Simulation summary

When hcp Ru (10-13)[1-210] symmetric tilt grain boundary containing F (1 solute atom per 0.67 nm²) is calculated with r2SCAN (remark: this method missed its lab check), the segregation energy at the most stable site, relative to a substitutional site in bulk Ru (negative = favorable segregation) is -1.56 eV.